Q: What does DFT-r2SCAN give for a disordered solid solution of SrxLa1−xAl4 (x = 0.75) (space group I4/mmm, No. 139)?
A: The mixing enthalpy is 1.9 meV/atom, the solid-solution interaction parameter W is 0.051 eV per shared site, the density ρ is 3.15 g/cm³ and the deviation from Vegard's law, (V − V_Vegard)/V_Vegard is -0.1 %.

Q: What does DFT-r2SCAN give for a disordered solid solution of MgxV1−xS (x = 0.625) (space group Fm-3m, No. 225)?
A: The mixing enthalpy is 9.2 meV/atom, the solid-solution interaction parameter W is 0.078 eV per shared site, the spin magnetisation per atom is 0.00 μB/atom, the density ρ is 3.23 g/cm³ and the deviation from Vegard's law, (V − V_Vegard)/V_Vegard is 0.7 %.

Task: estimate the DFT-r2SCAN result for a disordered solid solution of Mg2Si0.486Sn0.514 (space group Fm-3m, No. 225).
Answer: mixing enthalpy 15.6 meV/atom, solid-solution interaction parameter W 0.187 eV per shared site, density ρ 2.90 g/cm³ and deviation from Vegard's law, (V − V_Vegard)/V_Vegard 0.2 %

Q: What does DFT-r2SCAN give for a disordered solid solution of CuxAg1−xAlSe2 (x = 0.5) (space group I-42d, No. 122)?
A: The mixing enthalpy is 9.0 meV/atom, the solid-solution interaction parameter W is 0.144 eV per shared site, the density ρ is 4.87 g/cm³ and the deviation from Vegard's law, (V − V_Vegard)/V_Vegard is -0.2 %.

Q: What does r2SCAN+rVV10 give for a random alloy of Sn0.233La0.767Te (space group Fm-3m) (remark: The cell didn't keep the structure that is given, since its atoms moved up to 1.5 Å from their sites, so its values are those of a distorted form)?
A: The mixing enthalpy is -5.8 meV/atom, the solid-solution interaction parameter W is -0.065 eV per shared site, the density ρ is 6.36 g/cm³ and the deviation from Vegard's law, (V − V_Vegard)/V_Vegard is 2.9 %.

Q: What does DFT-r2SCAN give for a disordered solid solution of YxHf1−xNiAl (x = 0.238) (space group P-62m, No. 189)?
A: The mixing enthalpy is 11.0 meV/atom, the solid-solution interaction parameter W is 0.183 eV per shared site, the density ρ is 8.41 g/cm³ and the deviation from Vegard's law, (V − V_Vegard)/V_Vegard is -0.3 %.

Q: What does DFT-r2SCAN give for a random alloy of Co2Mn0.75Hf0.25Sn (space group Fm-3m)?
A: The mixing enthalpy is 16.8 meV/atom, the solid-solution interaction parameter W is 0.358 eV per shared site, the spin magnetisation per atom is 1.07 μB/atom, the density ρ is 9.79 g/cm³ and the deviation from Vegard's law, (V − V_Vegard)/V_Vegard is 0.4 %.

Task: estimate the r2SCAN+rVV10 result for a disordered solid solution of TixZr1−xS3 (x = 0.1) (space group P2_1/m, No. 11).
Answer: mixing enthalpy 3.0 meV/atom, solid-solution interaction parameter W 0.135 eV per shared site, density ρ 3.67 g/cm³ and deviation from Vegard's law, (V − V_Vegard)/V_Vegard 0.2 %